| Formula | System | Theory | Remark | Bader atomic charge on the reacting B centre at the saddle point [e] |
|---|---|---|---|---|
| SiO₂(101) (α-cristobalite, 4.9 single silanols/nm²) | reaction O-B(OEt)2* + H2O → O-B(OH)(OEt)* + EtOH (co-reactant's ligand exchange; following O-H* + B(OEt)3 → O-B(OEt)2* + EtOH; the grafted B is bonded to one O of the surface), periodic cell with a 1.63 nm² cross section | r2SCAN+rVV10 | charges from the smooth valence density | 2.41 |